Task: estimate the AM05 result for ZrTiGe (space group Ima2).
Answer: density of states within about 0.4 eV of the Fermi level 0.697 states/eV per atom

Q: What does PBEsol+DMFT give for the point defect Cr$_\text{Hf}$ in cubic Hf$_3$N$_4$ (substitution level 1/12)?
A: The largest lasting moment of a d shell in the paramagnet is 2.085 μB and the largest instantaneous moment of a d shell is 2.517 μB.